Computed values

Task: estimate the DD-r²SCAN result for the silicon vacancy in α-quartz silica (#154) (M_tot = 0 μ_B at q = -2, M_tot = 1 μ_B at q = -3) (remark: a lower electronic state was found; an unsure charge correction; one vibration describes it poorly; such values missed their lab check).
Answer: Huang Rhys factor (charge -2, from the geometry of charge -3) 110, effective phonon energy (charge -2, along the -2/-3 configuration coordinate) 39 meV, Huang Rhys factor (charge -3, from the geometry of charge -2) 230 and effective phonon energy (charge -3, along the -2/-3 configuration coordinate) 20 meV

Q: What does DFT-HSE06 give for the hydrogen–hydrogen complex (H_i–H_i) in monoclinic hafnia (#14) (total magnetization (μB): 1 for q = -1, 0 for q = -2, metastable minimum for q = -2) (remark: one charge is never the lowest (negative U); the pair isn't bound at some charges; one vibration describes it poorly; such values missed their lab check)?
A: The Huang Rhys factor (charge -1, from the geometry of charge -2) is 22, the effective phonon energy (charge -1, along the -1/-2 configuration coordinate) is 119 meV, the Huang Rhys factor (charge -2, from the geometry of charge -1) is 51 and the effective phonon energy (charge -2, along the -1/-2 configuration coordinate) is 40 meV.